r2SCAN-D4/SMD//B3LYP-D4 run on OH⁻ attack on Zn(OH)(H2O)2–OSn(OH)3 with Zn–O bond rupture in water (molecular model of indium, gallium, zinc or tin oxides such as IGZO or ITO), 3 further explicit waters, etchant at 1 mol/L, hydrolysis (remark: this method missed its lab check; the metal has fewer neighbors than in many solids, so may react far more easily than its film; the metal may hold too few waters; ωB97M-V's barriers on metals are below measured ones; forms with a further bridge, which can be much lower, were left out) finished: Gibbs energy of activation at 25 °C taken as the largest increase from the reactants or any preceding minimum = 39.0 kJ/mol, log10 of the Eyring rate constant per bond (s⁻¹) at 25 °C and 1 M etchant = 6.0
r2SCAN-D4/SMD//B3LYP-D4 run on the aqueous cleavage of the Ge-Ge bond of GeH-Ge at a corner of a ten-atom cage cut from germanium and capped with H, as on a (111) face (a cluster model of germanium) by F⁻, 3 further explicit waters, etchant at 1 mol/L, direct path with no adduct (remark: this method missed its lab check; ωB97M-V's barriers for Ge and SiGe are far above those from measured etch rates) finished: Gibbs energy of activation at 25 °C taken as the largest increase from the reactants or any preceding minimum = 148.1 kJ/mol, log10 of the Eyring rate constant per bond (s⁻¹) at 25 °C and 1 M etchant = -13.2
DLPNO-CCSD(T)/CBS//B3LYP-D4 plus ωB97M-V/SMD solvation run on aqueous cleavage of the Si-C bond of SiF3-C2H5 (a cluster model of a low-k film, as made or after a plasma) by OH⁻, 3 further explicit waters, etchant at 1 mol/L, an alternative to the lowest path found, associative path (remark: this method missed its lab check) finished: Gibbs energy of activation at 25 °C taken as the largest increase from the reactants or any preceding minimum = 154.6 kJ/mol
LC-ωPBE-D3(BJ)/SMD//B3LYP-D4 run on Si–C bond scission in Si(OSiH3)2(OH)–CH3 (low-k SiCOH cluster model) by HF together with H3O⁺ in water, 3 further explicit waters, etchant at 1 mol/L, its parts already together, associative path (remark: this method missed its lab check) finished: Gibbs energy of activation at 25 °C taken as the largest increase from the reactants or any preceding minimum = 166.2 kJ/mol, log10 k (Eyring, per bond, k in s⁻¹, 25 °C, 1 M preassociated etchant) = -16.3
PBE0-D3(BJ)/SMD//B3LYP-D4 run on aqueous oxidation of the Si-H bond of SiH2(CH3)-H (a cluster model of hydrogen-rich SiC or SiCO) by peracetic acid, 3 further explicit waters, etchant at 1 mol/L, multistep oxidation (remark: this method missed its lab check) finished: Gibbs energy of activation at 25 °C taken as the largest increase from the reactants or any preceding minimum = 126.6 kJ/mol, log10 of the Eyring rate constant per bond (s⁻¹) at 25 °C and 1 M etchant = -9.4
PBE0-D3(BJ)/SMD//B3LYP-D4 run on breaking of the In-As bond in a cluster model of InAs, In(OH)2(H2O)-AsH2, on reaction with OH⁻ in the aqueous phase, 2 further explicit waters, etchant at 1 mol/L, an alternative to the lowest path found, hydrolysis (remark: this method missed its lab check; a structure keeps a stray imaginary mode; the vibrations don't confirm a saddle; the metal has fewer neighbors than in many solids, so may react far more easily than its film; the metal may hold too few waters; ωB97M-V's barriers on metals are below measured ones) finished: Gibbs energy of activation at 25 °C taken as the largest increase from the reactants or any preceding minimum = 132.1 kJ/mol
ωB97M-V/SMD//B3LYP-D4 run on Si-N bond-breaking reaction in wet etching of silicon nitride by aqueous HF plus H3O⁺ (cluster model SiF3-NHSiF3), 3 further explicit waters, etchant at 1 mol/L, its parts already together, associative path (remark: this method missed its lab check; rough, as its top isn't a saddle; ωB97M-V's Si-N barriers are far below those from measured etch rates) finished: Gibbs energy of activation at 25 °C taken as the largest increase from the reactants or any preceding minimum = 28.8 kJ/mol, log10 k (Eyring, per bond, k in s⁻¹, 25 °C, 1 M preassociated etchant) = 7.7
ωB97M-V/SMD//B3LYP-D4 run on aqueous cleavage of the Ge-Ge bond of GeH3-GeH3 (a cluster model of germanium) by HF2⁻ with NH4⁺, 3 further explicit waters, etchant at 1 mol/L, its parts already together, an alternative to the lowest path found, direct path with no adduct (remark: this method missed its lab check; rough, as a constrained structure stands in for a saddle; ωB97M-V's barriers for Ge and SiGe are far above those from measured etch rates) finished: Gibbs energy of activation at 25 °C taken as the largest increase from the reactants or any preceding minimum = 149.3 kJ/mol
PBE0-D3(BJ)/SMD//B3LYP-D4 run on aqueous cleavage of the Si-Si bond of SiH-Si at a corner of a ten-atom cage cut from silicon and capped with H, as on a (111) face (a cluster model of silicon) by F⁻ with NH4⁺, 3 further explicit waters, etchant at 1 mol/L, its parts already together, direct path with no adduct (remark: this method missed its lab check; rough, as its top isn't a saddle; B3LYP-D4 and ωB97M-V disagree, so the saddle may be misplaced) finished: Gibbs energy of activation at 25 °C taken as the largest increase from the reactants or any preceding minimum = 122.0 kJ/mol, log10 k (Eyring, per bond, k in s⁻¹, 25 °C, 1 M preassociated etchant) = -8.6
PBE0-D3(BJ)/SMD//B3LYP-D4 run on aqueous wet-etch step in which two HF together break the Si-O bond of the SiO2 model Si(OSiH3)(OH)F-OSiH3, 3 further explicit waters, etchant at 1 mol/L, its parts already together, an alternative to the lowest path found, associative path (remark: this method missed its lab check) finished: Gibbs energy of activation at 25 °C taken as the largest increase from the reactants or any preceding minimum = 53.2 kJ/mol
LC-ωPBE-D3(BJ)/SMD//B3LYP-D4 run on breaking of the Si-N bond in a cluster model of SiCN, SiF3-N(CH3)SiH3, on reaction with HF2⁻ in the aqueous phase, 3 further explicit waters, etchant at 1 mol/L, associative path (remark: this method missed its lab check; ωB97M-V's Si-N barriers are far below those from measured etch rates) finished: Gibbs energy of activation at 25 °C taken as the largest increase from the reactants or any preceding minimum = 37.8 kJ/mol, log10 of the Eyring rate constant per bond (s⁻¹) at 25 °C and 1 M etchant = 6.2
ωB97M-V/C-PCM//B3LYP-D4 run on rupture of the silicon–silicon bond in a SiH2F-SiH3 cluster representing silicon by HF together with H3O⁺ in aqueous medium, 3 further explicit waters, etchant at 1 mol/L, its parts already together, an alternative to the lowest path found, direct path with no adduct (remark: this method missed its lab check) finished: Gibbs energy of activation at 25 °C taken as the largest increase from the reactants or any preceding minimum = 136.6 kJ/mol
ωB97M-V/SMD//B3LYP-D4 run on aqueous HCl-assisted H2O2 oxidation of the Si-H bond of SiH2(GeH3)-H, a cluster model for SiGe, 3 further explicit waters, etchant at 1 mol/L, its parts already together, one-step oxidation (remark: this method missed its lab check; probably too high, as this functional overestimates saddles with a long O-O bond) finished: Gibbs energy of activation at 25 °C taken as the largest increase from the reactants or any preceding minimum = 143.4 kJ/mol, log10 k (Eyring, per bond, k in s⁻¹, 25 °C, 1 M preassociated etchant) = -12.3
r2SCAN-D4/SMD//B3LYP-D4 run on aqueous oxidation of the Si-Si bond of SiH(NH2)2-SiH3 (a cluster model of silicon-rich nitride) by H2O2, 3 further explicit waters, etchant at 1 mol/L, multistep oxidation (remark: this method missed its lab check; rough, as its top isn't a saddle) finished: Gibbs energy of activation at 25 °C taken as the largest increase from the reactants or any preceding minimum = 47.6 kJ/mol, log10 of the Eyring rate constant per bond (s⁻¹) at 25 °C and 1 M etchant = 4.4
LC-ωPBE-D3(BJ)/SMD//B3LYP-D4 run on aq. H2SO5 oxidation of GeH(OH)2-SiH3 (Ge-Si bond, SiGe cluster model), 3 further explicit waters, etchant at 1 mol/L, its parts already together, an alternative to the lowest path found, multistep oxidation (remark: this method missed its lab check; ωB97M-V's barriers for Ge and SiGe are far above those from measured etch rates) finished: Gibbs energy of activation at 25 °C taken as the largest increase from the reactants or any preceding minimum = 92.5 kJ/mol
ωB97M-V/SMD//B3LYP-D4 run on solution-phase oxidation of the Si-Si linkage of SiH3-SiH3 (a molecular cluster representing silicon) by HO2⁻ in water, 2 further explicit waters, etchant at 1 mol/L, multistep oxidation (remark: this method missed its lab check) finished: Gibbs energy of activation at 25 °C taken as the largest increase from the reactants or any preceding minimum = 57.2 kJ/mol, log10 of the Eyring rate constant per bond (s⁻¹) at 25 °C and 1 M etchant = 2.8, log k2 (Eyring, per bond, k2 in M⁻¹ s⁻¹, 25 °C, infinite dilution) = 2.8
LC-ωPBE-D3(BJ)/SMD//B3LYP-D4 run on breaking of the Al-N bond in a cluster model of AlN, Al(OH)2(H2O)-NH2, on reaction with OH⁻ in the aqueous phase, 3 further explicit waters, etchant at 1 mol/L, hydrolysis (remark: this method missed its lab check; the metal has fewer neighbors than in many solids, so may react far more easily than its film; the metal may hold too few waters; ωB97M-V's barriers on metals are below measured ones) finished: Gibbs energy of activation at 25 °C taken as the largest increase from the reactants or any preceding minimum = 6.1 kJ/mol, log10 of the Eyring rate constant per bond (s⁻¹) at 25 °C and 1 M etchant = 11.7
PBE0-D3(BJ)/SMD//B3LYP-D4 run on reaction of Ge(SiH3)2(OH)–SiH3 (model compound for SiGe) with HF and the H3O⁺ ion that cleaves the Ge–Si linkage in water, 3 further explicit waters, etchant at 1 mol/L, its parts already together, direct path with no adduct (remark: this method missed its lab check; ωB97M-V's barriers for Ge and SiGe are far above those from measured etch rates) finished: Gibbs energy of activation at 25 °C taken as the largest increase from the reactants or any preceding minimum = 163.5 kJ/mol, log10 k (Eyring, per bond, k in s⁻¹, 25 °C, 1 M preassociated etchant) = -15.8
PBE0-D3(BJ)/SMD//B3LYP-D4 run on aqueous cleavage of the Si-O bond of Si(OH)3-OSO2OH (a cluster model of SiO2 in sulfuric acid) by HO2⁻ (keeping its O-O bond), 3 further explicit waters, etchant at 1 mol/L, associative path (remark: this method missed its lab check) finished: Gibbs energy of activation at 25 °C taken as the largest increase from the reactants or any preceding minimum = 49.9 kJ/mol, log10 of the Eyring rate constant per bond (s⁻¹) at 25 °C and 1 M etchant = 4.1
r2SCAN-D4/SMD//B3LYP-D4 run on aqueous-phase hydrolysis of the Ga-N linkage by water in the GaCl2(H2O)-NHGa(OH)2(H2O) cluster representing GaN, 3 further explicit waters, in pure water, hydrolysis (remark: this method missed its lab check; the metal has fewer neighbors than in many solids, so may react far more easily than its film; the metal may hold too few waters; ωB97M-V's barriers on metals are below measured ones; forms with a further bridge, which can be much lower, were left out) finished: Gibbs energy of activation at 25 °C taken as the largest increase from the reactants or any preceding minimum = 48.9 kJ/mol, decadic logarithm of the Eyring–Polanyi rate per bond in s⁻¹ at 25 °C in neat water = 4.2
ωB97M-V/SMD//B3LYP-D4 run on aqueous Ga(OH)2(H2O)-PH2 + H3PO4 reaction (Ga–P cleavage, GaP cluster model), no further explicit waters, etchant at 1 mol/L, a path on which the metal first binds the new group (remark: this method missed its lab check; the metal has fewer neighbors than in many solids, so may react far more easily than its film; the metal may hold too few waters; ωB97M-V's barriers on metals are below measured ones) finished: Gibbs energy of activation at 25 °C taken as the largest increase from the reactants or any preceding minimum = 64.0 kJ/mol, log10 of the Eyring rate constant per bond (s⁻¹) at 25 °C and 1 M etchant = 1.6
r2SCAN-D4/SMD//B3LYP-D4 run on aqueous peracetic acid oxidizing the Ge-Ge bond of the SiGe model cluster Ge(SiH3)2(OH)-GeH3, 3 further explicit waters, etchant at 1 mol/L, one-step oxidation (remark: this method missed its lab check; another saddle is lower in this method; ωB97M-V's barriers for Ge and SiGe are far above those from measured etch rates) finished: Gibbs energy of activation at 25 °C taken as the largest increase from the reactants or any preceding minimum = 83.0 kJ/mol, log10 of the Eyring rate constant per bond (s⁻¹) at 25 °C and 1 M etchant = -1.7
r2SCAN-D4/SMD//B3LYP-D4 run on aqueous oxidation of the Si-Si bond of SiH(OSiH3)2-SiH3 (a cluster model of silicon's native oxide) by HO2⁻, 3 further explicit waters, etchant at 1 mol/L, multistep oxidation (remark: this method missed its lab check) finished: Gibbs energy of activation at 25 °C taken as the largest increase from the reactants or any preceding minimum = 16.4 kJ/mol, log10 of the Eyring rate constant per bond (s⁻¹) at 25 °C and 1 M etchant = 9.9
PBE0-D3(BJ)/SMD//B3LYP-D4 run on aqueous-phase Si–Cl cleavage through HF attack on a Si(SiH3)3–Cl cluster representing silicon after halogen etching, no further explicit waters, etchant at 1 mol/L, direct path with no adduct (remark: this method missed its lab check) finished: Gibbs energy of activation at 25 °C taken as the largest increase from the reactants or any preceding minimum = 156.4 kJ/mol, log10 of the Eyring rate constant per bond (s⁻¹) at 25 °C and 1 M etchant = -14.6